Computed values

According to RPBE//r2SCAN+rVV10, the reaction O-Mo(NtBu)2(NMe2)* + H2O + H2O → O-Mo(NtBu)2(OH)* + HNMe2 + H2O (co-reactant's ligand exchange; following O-H* + Mo(NtBu)2(NMe2)2 → O-Mo(NtBu)2(NMe2)* + HNMe2; the grafted Mo is bonded to one O of the surface) on low-cristobalite SiO2(101) with 4.9 single silanol groups per square nanometre (1.63 nm² slab cell) (remark: r2SCAN+rVV10 missed its lab check on barriers) has an activation barrier (from the adsorbed state) of 0.05 eV, a transition-state energy (relative to the separated reactants) of 0.33 eV, a reverse barrier (from the adsorbed products) of 0.65 eV and an overall barrier (largest rise from any state to a later one, desorption included) of 0.33 eV.
At the r2SCAN-D4/SMD//B3LYP-D4 with 12 explicit outer waters level, the aqueous ligand substitution [SnF4(H2O)2] + F⁻ → [SnF5(H2O)]⁻ + H2O (remark: the same calculation in ωB97M-V/SMD missed its lab check; the method's mean absolute error on like measurements is 1.9 log units) shows a log10 of the binding constant at 25 °C of 3.4.
According to PBE0-D3(BJ), the gas-phase reaction Y(OtBu)3 → Y(OtBu)2 + OtBu (remark: not checked against measurements) has a bond dissociation enthalpy at 298 K of 441.5 kJ/mol and a reaction entropy at 298 K and 1 bar of 164 J/(mol K).
According to r2SCAN-D4//ωB97X-D3(BJ), the gas-phase dissociative ionization e⁻ + AlBr3 → AlBr2 + Br⁺ + 2 e⁻ (remark: not checked against measurements) has a thermochemical threshold energy at 0 K of 15.94 eV.
At the B2GP-PLYP-D3(BJ)//ωB97X-D3(BJ) level, the gas-phase dissociation Zr(SiH3)Cl3 → ZrCl3 + SiH3 (remark: not checked against measurements) shows a bond dissociation energy at 0 K of 2.42 eV.
At the rev-vdW-DF2 on r2SCAN+rVV10 geometries level, one Sb atom on free-standing monolayer GaSe with one Se vacancy in the upper face (remark: the same calculation in r2SCAN+rVV10 missed its lab check; may not be converged) shows a binding energy (at its deepest site, against the free atom, positive if bound) of 2.99 eV, an energy relative to the free atom (at the transition state for passing through) of 0.26 eV, an energy relative to an adatom on the pristine sheet (at its deepest site) of -2.74 eV and an energy relative to an adatom on the pristine sheet (at the transition state for passing through) of 0.51 eV.
According to DFT-r2SCAN, an O atom (bonded to 2 Ga and 1 Zn; 2.60 Å from the defect) at interstitial H (charge -1; as H on metal; nearest metals Ga at 1.7 Å, Zn at 1.9 Å, Ga at 2.4 Å, Ga at 2.6 Å and Ga at 3.2 Å) in InGaZnO4 (amorphous, quench rate = 3 K/ps) (remark: not checked against measurements; a learned potential made the glass; usually not the lowest form at this charge; without the cell's charged background, about 0.2 eV higher per unit of positive charge; with the core hole its sign may differ) has an initial-state O 1s binding-energy shift (relative to its element's mean in the defect-free film) of 0.24 eV and an initial-state O 1s binding-energy shift (relative to the same atom without the defect) of -0.08 eV.
According to CCSD(T)//ωB97X-D3(BJ), the gas-phase ion-pair formation e⁻ + Mg(NH2)(OiPr) → Mg(OiPr)⁺ (rearranged) + NH2⁻ + e⁻ (remark: not checked against measurements) has a thermochemical threshold energy at 0 K of 9.97 eV.
According to PW6B95-D3(BJ)//ωB97X-D3(BJ), the gas-phase abstraction Ir(EtCp)(cod) + OH → Ir(cyclo[C(CHCH3)CHCHCHCH])(cod) + H2O (cod: 1,5-cyclooctadiene) (remark: the same calculation in ωB97M-V missed its lab check on activation energies) has an activation enthalpy at 298 K (from separated reactants, doublet path) of -27.8 kJ/mol.
At the r2SCAN-D4//ωB97X-D3(BJ) level, the gas-phase dissociative ionization e⁻ + InMe2(GeH3) → InMe(GeH3)⁺ + CH3 + 2 e⁻ (remark: not checked against measurements) shows a thermochemical threshold energy at 0 K of 8.41 eV.
At the HSE06 on r2SCAN+rVV10 geometries level, a superlattice of alternating (111) layers of perovskite SrTiO3 and SrHfO3 (repeating sequence of 1 then 3 cation planes, unstressed cell) (remark: not checked against measurements) shows an energy relative to 0.25 perovskite SrTiO3 + 0.75 perovskite SrHfO3 of 54.3 meV per formula unit.
At the PBE0-D3(BJ) level, the gas-phase reaction SnCl3Br → SnCl3 + Br shows a bond dissociation enthalpy at 298 K of 290.0 kJ/mol and a reaction entropy at 298 K and 1 bar of 138 J/(mol K).
At the PBEsol ΔSCF on HSE06 geometries level, an N atom (bonded to 2 Si at 1.64 to 1.65 Å with an angle of 151°; 3.8 Å from the defect's centre; 1.7 Å into the amorphous Si3N4 from the interface at the N face (000-1) of Al0.25Ga0.75N) at an N vacancy (charge -1; 1.4 Å into the amorphous Si3N4 from the interface at the N face (000-1) of Al0.25Ga0.75N) in a stack of Si3N4 on the polar planes of Al0.25Ga0.75N (remark: atoms' shifts narrowly missed their lab check; one small model of the interface; includes this model's interface dipole) shows a core-level N 1s binding-energy shift (relative to the mean line inside the Al0.25Ga0.75N without the defect) of -1.90 eV, an initial-state part of the N 1s shift (relative to the mean line inside the Al0.25Ga0.75N without the defect) of -2.18 eV and a final-state (screening) part of the N 1s shift (relative to the mean line inside the Al0.25Ga0.75N without the defect) of 0.28 eV.
At the DFT-HSE06 level, Y on S's site in free-standing monolayer 2H-MoS2 (remark: such sites, shapes and spins missed their lab check) shows a net spin moment (charge -1) of 0.0 μB, a distance from the Y atom to its nearest neighbour, Mo (charge -1) of 2.89 Å and a Bader charge of the Y atom (charge -1) of 1.57 e.
At the optB88-vdW//rev-vdW-DF2 level, the reaction 6 Al(CH3CH(CH2)CH3)3(g) + Ru(C6H6)(chd)(g) → RuAl6(s) + chd(g) + C6H6(g) + 17/2 CH3CH(CH3)CH3(g) + 19/2 CH3C(CH2)CH3(g) + 1/2 H2(g) (chd: 1,3-cyclohexadiene) (remark: this method missed its lab check, putting depositions too far uphill) shows an electronic reaction energy of -1.55 eV, a reaction free energy with each gas at 1 bar (200 °C) of -11.84 eV, a reaction free energy with each gas at 1 bar (300 °C) of -13.85 eV and a reaction free energy with each gas at 1 bar (400 °C) of -15.83 eV.
At the r2SCAN+rVV10 level, a C atom (in C2H7GaN; bonded to 2 H, C and Ga) of the adsorbed product of the step N-GaEt2* + NH3 → N-GaEt(NH2)* + C2H6 (earlier: GaEt3 binds at N-H and loses Et as C2H6) on β-Si3N4(0001) (6.0 NH2/nm², 6.0 NH/nm²) (adsorption density 0.67 nm⁻²) (remark: the product may have lower forms) shows a bond length C-H of 1.10 Å, a bond length C-C of 1.53 Å, a bond length C-Ga of 2.00 Å and a height above the adsorbate-free surface's top heavy atom of 2.0 Å.
At the DFT-PBEsol level, Ruddlesden-Popper Sr3Ti2O7 ((001) film at +1% biaxial strain, space group Fmm2, the ideal Ruddlesden-Popper cell's axes a ≤ b, single domain at 0 K and fixed strain) (remark: the same calculation in r2SCAN+rVV10 missed its lab check; functionals disagree on whether it's polar; the cell is polar, so this may be a frozen ferroelectric's response; its symmetry isn't settled) shows a lowest principal static permittivity of 27.0, a middle principal static permittivity of 590 and a highest principal static permittivity of 1420.
According to DFT-r2SCAN, an O atom (bonded to 2 Ga and 1 Zn; 3.73 Å from the defect) at an O vacancy holding one H (charge +1; as H on metal; the missing O was bonded to 2 Ga and 2 Zn; nearest metals Ga at 1.9 Å, Zn at 2.0 Å, Zn at 2.3 Å, Ga at 2.4 Å and Ga at 3.2 Å) in amorphous Ga-Zn oxide (Ga:Zn = 5:1) (remark: not checked against measurements; a learned potential made the glass; without the cell's charged background, about 0.2 eV higher per unit of positive charge; with the core hole its sign may differ) has an initial-state O 1s binding-energy shift (relative to its element's mean in the defect-free film) of -0.22 eV and an initial-state O 1s binding-energy shift (relative to the same atom without the defect) of 0.24 eV.
At the harmonic transition-state theory on optB88-vdW//rev-vdW-DF2 level, the reaction NbCp(CO)4* → NbCp(CO)3* + CO* on Si-terminated NbSi2(10-12) (remark: the same calculation in rev-vdW-DF2 missed its lab check on barriers) shows a log10 of the forward rate constant in s⁻¹ (200 °C) of 9.7, a log10 of the forward rate constant in s⁻¹ (300 °C) of 10.3, a log10 of the forward rate constant in s⁻¹ (400 °C) of 10.7 and a log10 of the reaction probability per collision from the gas (300 °C) of 0.0.
According to r2SCAN-D4//rev-vdW-DF2, bulk solid GeH4 (molecular solid, space group P212121, 4 formula units in the primitive cell) (remark: the same calculation in rev-vdW-DF2 missed its lab check on differences between like compounds; melting and decomposition are ignored) has a log10 of the vapor pressure in Pa (-175 °C) of 3.2, a log10 of the vapor pressure in Pa (-125 °C) of 5.9, a log10 of the vapor pressure in Pa (25 °C) of 8.4 and a sublimation temperature at a vapor pressure of 1 Torr of 87 K.
At the DFT-HSE06 level, vacancy-compensated Mg-doped wurtzite GaN (Mg on 6.25% of cation sites, vacancies on 2.08% of N sites) (unstressed, disorder represented by a single Ga45Mg3N47 quasirandom cell) (remark: not checked against measurements) shows a longitudinal sound speed along c at open circuit of 8.01 km/s.
According to DFT-HSE06, interstitial N in zinc-blende AlAs (F-43m) (in the lowest form on its migration path) (remark: not checked against measurements) has a lowest principal value of the elastic dipole (positive if it expands the crystal) (charge -1, Fermi level at the valence band top) of 0.8 eV, a middle principal value of the elastic dipole (positive if it expands the crystal) (charge -1, Fermi level at the valence band top) of 3.8 eV and a highest principal value of the elastic dipole (positive if it expands the crystal) (charge -1, Fermi level at the valence band top) of 8.4 eV.
At the rev-vdW-DF2 level, the band of the antisymmetric N-H stretch of weakly hydrogen-bonded NH2 bonded to Al and Mo (one mode per cell) at the reacting site after the step N-H* + MoO2Cl2 → N-MoO2Cl* + HCl on AlN(10-10), with one NH2 on each top Al and one H on each top N (0.9 nm² cell) (remark: the product may have lower forms) shows a harmonic wavenumber of 3356 cm-1.
At the DFT-r2SCAN level, a Zn atom (bonded to 4 O; 2.64 Å from the defect) at an O vacancy (charge +2; the missing O was bonded to 2 In and 2 Zn; nearest metals Zn at 1.8 Å, Zn at 2.4 Å, In at 2.6 Å, Zn at 2.6 Å and In at 2.7 Å) in amorphous ternary oxide containing indium and zinc in a mole ratio of 1 to 3 (remark: such values missed their lab check; a learned potential made the glass; the sign means little, as η is near 1) shows a quadrupole coupling C_Q of ⁶⁷Zn of -17.7 MHz and a field-gradient asymmetry η of 0.98.